YPd8Au2 (C2/m) by DFT-r2SCAN => interband ε2 at 3 eV 11, interband ε2 at 5 eV 5.9
RaPa2S6 (P-31m) by r2SCAN+rVV10 => hole effective mass mh* in the (001) plane 0.72 m_e, hole effective mass along the c axis 1.1 m_e
Sr2La3NpN6 (C2/m) by DFT-r2SCAN => dNN(Np–N) 2.23 Å, dNN(La–N) 2.42 Å, dNN(Sr–N) 2.71 Å
K3MnPu2S6 (C2/m) by r2SCAN+rVV10 => average Bader charge of K 0.80 e, average Bader charge of Mn 1.31 e, average Bader charge of Pu 1.91 e, average Bader charge of S -1.25 e